First-principles data

Compound & Space group & Case & Theory & Mean atomic volume [Å³ per atom] \\
\hline
Mg2Zn3S2Se3 & Imm2 & -1% biaxial strain in the (010) plane & PET-OMat-S (machine-learned potential) & 23.1 \\